[WC] ordered Li2PbSn0.5Ge0.5S2Se2 in P2, monoclinic (remark: doubtful: it includes the strain energy of another functional's geometry): E_mix (ref. Li2PbSnS2Se2 and Li2PbGeS2Se2, both P2) = 2.712 meV per atom